Computed values

Q: What does r²SCAN give for an O atom (bonded to 2 Ga and 2 Zn; 2.70 Å from the defect) at an O vacancy (charge +2; the missing O was bonded to 1 In, 1 Ga and 2 Zn; nearest metals Ga at 2.2 Å, In at 2.4 Å, Zn at 2.7 Å, Zn at 2.9 Å and Ga at 3.3 Å) in amorphous InGaZnO₄ cooled from the melt at 270 K/ps (remark: not checked against measurements; a learned potential made the glass; without the cell's charged background, about 0.2 eV higher per unit of positive charge; with the core hole its sign may differ)?
A: The initial-state O 1s binding-energy shift (relative to its element's mean in the defect-free film) is 1.11 eV and the initial-state O 1s binding-energy shift (relative to the same atom without the defect) is 0.26 eV.

Q: What does r2SCAN on HSE06 geometries give for Ge on Si's site next to interstitial Cr in diamond cubic Si (Fd-3m) (charge +1, spin 5/2, about C2v symmetry)?
A: The net spin on all the Cr atoms is 3.76 electrons, the net spin on all the Ge atoms is 0.05 electrons and the net spin on all the Si atoms is 1.19 electrons.

Q: What does HSE give for O vacancy with added N near the amorphous SiO₂/amorphous InGaZnO₄ interface (model 2) (2.3 Å into the a-InGaZnO₄ from interface 1) (remark: one site in one model)?
A: The net spin moment (charge state +2) is 1 μB, the length of the N atom's shortest bond, to O (charge state +2) is 1.318 Å, the intrinsic atomic orbital (IAO) charge of the N atom (charge state +2) is -0.44 e and the largest Hirshfeld spin of one atom, on N (charge state +2) is 0.45 μB.

Q: What does rev-vdW-DF2 give for the surface reaction CHCCHCO_ads → CCCHCO_ads + H_ads on single-crystal Ru(101̄1) (remark: this method missed its lab check)?
A: The activation barrier from the adsorbed reactant is 0.96 eV and the energy of the transition state relative to the gas-phase reactant is -4.28 eV.

Q: What does harmonic transition-state theory on optB88-vdW//rev-vdW-DF2 give for the CCHCCHCO* fragmentation step giving CHCCHC* + CO* on an Ir(111) slab (remark: the same calculation in rev-vdW-DF2 missed its lab check on barriers)?
A: The log10 of the forward rate constant in s⁻¹ (200 °C) is 6.3, the log10 of the forward rate constant in s⁻¹ (300 °C) is 7.6, the log10 of the forward rate constant in s⁻¹ (400 °C) is 8.5 and the log10 of the backward rate constant in s⁻¹ (300 °C, per site at unit coverages) is 1.0.

Q: What does one-shot HSE06 on r2SCAN+rVV10 orbitals and geometries give for a freestanding (001)-oriented film of TiO₂ in the α-PbO₂ structure (Pbcn, 10 cation layers thick) (Miller indices referred to a 4.5 × 5.5 × 4.9 Å cell, clean surface) (remark: not checked against measurements; one-shot gaps come out too wide in this compound; the k-mesh can miss a band edge)?
A: The electron affinity (mean of both faces) is 3.46 eV and the calculated band gap (counting any surface states) is 4.50 eV.

Task: estimate the CCSD(T)//ωB97X-D3(BJ) result for the gas-phase dissociative electron attachment e⁻ + c-C5H10 → C5H9 (SMILES [CH]1CCCC1) + H⁻ (parent molecule: cyclopentane) (remark: not checked against measurements).
Answer: thermochemical threshold energy at 0 K 3.36 eV

Q: What does RPBE//r2SCAN+rVV10 give for a full inhibitor layer of pivalic acid (bound by tBuCOOH → C5H9O* + O* + ½ H2) on bare molybdenum(110) (1.54 nm² surface unit cell, packing density 2.6 molecules/nm²) (remark: r2SCAN+rVV10 missed its lab check on layers' densities and losses; the first product reacted further)?
A: The mean reaction energy per molecule is -1.97 eV and the reaction energy of putting back the most weakly held molecule is -1.52 eV.

Q: What does r²SCAN give for an O atom (bonded to 4 In at 2.14 to 2.28 Å) in a-InZnO (In:Zn = 5:1) (pristine, quenched model 2) (remark: such values missed their lab check; a learned potential made the glass)?
A: The quadrupole coupling C_Q of ¹⁷O is -2.82 MHz and the field-gradient asymmetry η is 0.41.

Task: estimate the r2SCAN+rVV10//rev-vdW-DF2 result for WC-type RuC (remark: not checked against measurements; has imaginary modes).
Answer: energy of formation 0.60 eV per atom

Q: What does r2SCAN with HSE06 band edges give for As at an interstitial site (Asᵢ) in wurtzite InN (As chemical potential of -0.78 eV relative to its elemental reference) (remark: an unsure finite-size correction; a lower state may be missing; not checked against measurements)?
A: The formation energy with Fermi level at valence band top (charge +3) is 2.10 eV and the formation energy with Fermi level in mid gap is 3.11 eV.

Task: estimate the GGA-PBEsol result for Co segregant at the Ta-terminated Rh(111)/WC-type TaN(0001) coincidence interface (one solute atom per 1.00 nm², with TaN strained 1.5% and 1.5% to fit a 16:13 surface-cell match at 13.9° rotation) (remark: the same calculation in r2SCAN missed its lab check; an idealized interface, with no sites tried inside the TaN; the conductor would break within itself first).
Answer: Rice-Wang change in the work of separation per solute atom (negative if embrittling) (solute on the Rh fracture surface) -0.09 eV